Calculated properties

BaVN₂ in Cmce, #64 was studied in r2SCAN, where its energy separation between the two highest valence bands equals 0.24 eV.

Ca3NiPd8 in R-3m was studied in r2SCAN, where its shear elastic modulus equals 46.6 GPa, its E-modulus equals 123 GPa, its negative ratio of transverse to axial strain equals 0.32, its theoretical density equals 7.98 g/cm³, its bulk modulus equals 114 GPa and its universal anisotropy index A^U equals 0.33.

Within HSE06, Ba₂RhIrO₆ in C2/m, #12 is found to have a computed band gap of 0.81 eV.

Li₃YBr₆ (lithium yttrium bromide) in C2, #5 was studied in r2SCAN+rVV10, where its mean Bader atomic volume of lithium equals 3.9 Å^3, its mean Bader atomic volume of yttrium equals 14.5 Å^3 and its mean Bader atomic volume of bromine equals 38.1 Å^3.

Within r2SCAN, NiPdIn₂ in Fm3̄m, #225 is found to have a reflectance at a wavelength of 450 nm of 54 %, a reflectance at a wavelength of 550 nm of 50 %, a reflectance at a wavelength of 633 nm of 41 % and a reflectance at a wavelength of 650 nm of 39 %.

Cs₂Mg(SCN)₄·2H₂O in C2/c, #15 was studied in r2SCAN+rVV10, where its nitrogen 2p occupation number per atom equals 3.8, its occupied N 2p band centre relative to the VBM equals -3.38 eV, its hydrogen 1s occupation number per atom equals 0.4, its occupied H 1s band centre relative to the VBM equals -8.31 eV, its sulfur 3p occupation number per atom equals 4.3 and its occupied S 3p band centre relative to the VBM equals -1.82 eV.

Within r2SCAN+rVV10, Ag5AsSe4 in P1 is found to have an occupied Se 4p band centre relative to the VBM of -3.13 eV.

GaZr₃N₂ in P6₃/mmc, #194 was studied in r2SCAN, where its ε′(633 nm) equals -1.9 and its imaginary part of the relative permittivity at 633 nm equals 25.

Y₂MgIrO₆ in R3, #146 was studied in r2SCAN shifted to the HSE06 gap, where its refractive index extrapolated to infinite wavelength equals 2.27, its electronic dielectric constant equals 5.14, its n at 589 nm equals 1.94, its double refraction at long wavelengths equals 0.233, its Δn(589 nm) equals 1.242 and its photon energy hν at the 1 per micron onset of direct absorption equals 1.57 eV.

Mg₃Ag₄Sn₂ in C2/m, #12 was studied in r2SCAN, where its density of states at the Fermi level equals 0.25 per eV per atom.

CaPdBi₂ in Cmcm, #63 was studied in r2SCAN+rVV10, where its average Bader charge of Ca equals 1.39 e, its average Bader charge of Pd equals -0.70 e and its average Bader charge of Bi equals -0.35 e.

Ag₁₅Nb₂V₃S₂₀ in P4̄2m, #111 was studied in r2SCAN+rVV10, where its distance to the convex hull equals 51 meV atom⁻¹, its E_coh per atom equals 3.89 eV/atom and its theoretical density equals 4.10 g/cm³.